Computed values

[RPA@r²SCAN on r²SCAN+rVV10 geometries] m-HfO2 (P21/c), film constrained in plane to the (001) net of the polar phase, biaxially strained by -2%, in its own energetically favored orientation (remark: not checked against measurements): energy relative to the polar Pca21 film = -33.0 meV per formula unit